formula	space group	case	theory	result
Cs8Zr4Ti12O35Te	P1	-	G0W0@r2SCAN (with r2SCAN's spin-orbit coupling added)	calculated lowest direct G₀W₀ quasiparticle gap including SOC 4.20 eV; calculated direct QP gap minus fundamental QP gap (G_0W_0, SOC included) 0.02 eV
Ta2Co3Ga	P63/mmc	-	r2SCAN, from the Fermi surface	mean plasma frequency 2.86 eV
ordered Ga0.5Al1.5Te3	P1	-	r2SCAN	volume 32.6 Å3/atom
VReSi4	P6422	interstitial H	r2SCAN	binding energy (BE) of one additional H atom -2.16 eV; change in cell volume induced by one extra hydrogen atom 4.1 Å3; M_tot(host cell + one H atom) − M_tot(host cell) 0.96 μB